C (space group Fd-3m), Er on C's site by HSE -> distance from the Er atom to its nearest neighbour, C (charge -1) 1.94 Å, displacement of the Er atom from the lattice site (charge -1) 0.10 Å
the gas-phase dissociation Nb(OMe)⁺ → Nb + OCH3⁺ (rearranged) by ωB97M-V//ωB97X-D3(BJ) (remark: not checked against measurements) -> dissociation energy at 0 K 5.24 eV
amorphous InGaZnO4 (cooled at 3 K/ps), O atom (bonded to 1 Ga and 3 Zn; 3.02 Å from the defect) at interstitial H (charge -1; as H on metal; nearest metals Zn at 1.6 Å, Zn at 1.9 Å, In at 2.5 Å, Zn at 2.7 Å and In at 2.8 Å) by LAK on r²SCAN geometries (remark: such values missed their lab check; a learned potential made the glass; usually not the lowest form at this charge; includes a lasting rearrangement of the glass) -> quadrupole coupling C_Q of ¹⁷O -2.97 MHz
Co(CH<sub>3</sub>CH(CH<sub>2</sub>)NC(CH<sub>3</sub>)NCH(CH<sub>3</sub>)CH<sub>3</sub>) adsorbate on the CoAl(110) slab with a terminating layer of Al and Co by optB88-vdW//rev-vdW-DF2 (remark: the same calculation in rev-vdW-DF2 missed its lab check; the program warned about an electronic state) -> formation energy (against Co(s), CH4(g), NH3(g) and H2(g)) 6.33 eV
the aqueous half-reaction [Fe(OH)4]⁻ + e⁻ ⇌ [Fe(OH)4]²⁻ by PBE0-D3(BJ)/SMD//B3LYP-D4 with 12 explicit outer waters (remark: the method's mean absolute error on like measurements is 0.19 V) -> standard reduction potential vs SHE -0.46 V
amorphous In-Ga-Zn-O (In:Ga:Zn = 1:2:1), O atom (bonded to 3 In and 1 Zn; 2.78 Å from the defect) at interstitial H (charge -1; as a hydroxyl; nearest metals In at 2.5 Å, In at 2.6 Å, In at 2.6 Å, Ga at 2.9 Å and In at 3.0 Å) by LAK on r²SCAN geometries (remark: such values missed their lab check; a learned potential made the glass; it may ionize in a larger cell; metals trap two of the electrons, and in HSE06 such forms are almost never as stable as charge +1; includes a lasting rearrangement of the glass) -> quadrupole coupling C_Q of ¹⁷O 2.10 MHz
a-ZrO<sub>2</sub>/a-Al<sub>2</sub>O<sub>3</sub> interface with a nearby oxygen vacancy, 4.2 Å from interface 1 in a-ZrO<sub>2</sub>, coordinated by 3 Zr by TASK (remark: one site in one model; shallow levels aren't counted; a nearby site is lower; a lower state of another sort isn't counted; a lower structure may be missing) -> stable charge with the Fermi level at the VBM of amorphous ZrO2 2 e, stable charge with the Fermi level at the CBM of amorphous ZrO2 -2 e
methylated amorphous SiO2 (a model of SiOCH), with 2.8 Si-CH3 and 1.4 OH per nm², reaction O-H* + Hf(MeCp)2Me2 → O-Hf(MeCp)2Me* + CH4 (Hf(MeCp)2Me2 = dimethylbis(methylcyclopentadienyl)hafnium), 1.45 nm² cell by r²SCAN+rVV10 (remark: this method missed its lab check on barriers; one patch of a glass that a learned potential made; the slab may have a lower form) -> activation barrier (from the adsorbed state) 0.43 eV, transition-state energy (relative to the separated reactants) -0.38 eV